PET-MAD-S 1.6 (machine-learned potential) gives VW2N3 (space group R32) a K_0 of 329 GPa.
r2SCAN gives W2TiSi2C5 (space group P3m1) (remark: without LO-TO splitting) a highest Γ-point phonon frequency of 805 cm^-1.